Mn2FeP3O12 (C2/c, monoclinic) by r²SCAN+U => electron effective mass at 5° from the normal to the bc plane 2.7 mₑ, m_e* at 5° from c 11 mₑ, effective electron mass in the b direction 14 mₑ
osmium disilicide (C2/m, monoclinic) by r2SCAN meta-GGA => real part of the dielectric function at 633 nm 20, ε_2 at 633 nm 2.3
Cm2Br3 (C2/m, monoclinic) by r²SCAN+rVV10 => m_h* along b 2.7 mₑ, hole effective mass m_h* at 12° from [100] 7.7 mₑ, hole effective mass at 12 degrees from the direction perpendicular to the ab plane 16 mₑ
AmRbCs2F6 (R-3m, rhombohedral) by HSE06 hybrid DFT => computed band gap 3.7 eV
VPd2Pt (P4/mmm) by r2SCAN meta-GGA => E_f -0.4 eV/atom
yttrium tetraboride (P4/mbm, tetragonal) by r2SCAN meta-GGA => Y 4d orbital occupancy per atom 1.9, occupied Y 4d band centre relative to E_F -4.02 eV, B 2p orbital occupancy per atom 2.5, occupied B 2p band centre relative to E_F -5.34 eV
AuPrGe (P6_3mc, hexagonal) by r2SCAN meta-GGA => interband imaginary permittivity ε″ at 0.5 eV 12, interband imaginary permittivity ε″ at 0.75 eV 6.9, interband imaginary permittivity ε″ at 1 eV 15, interband imaginary permittivity ε″ at 1.25 eV 57, interband imaginary permittivity ε″ at 1.5 eV 33, interband imaginary permittivity ε″ at 2 eV 18
Ga4Pu (Imma, orthorhombic) by r2SCAN meta-GGA => Pu 6d orbital occupancy per atom 2.8, occupied Pu 6d band centre relative to E_F -3.09 eV, Pu 5f orbital occupancy per atom 5.4, occupied Pu 5f band centre relative to E_F -0.81 eV, Ga 4s orbital occupancy per atom 1.0, occupied Ga 4s band centre relative to E_F -5.94 eV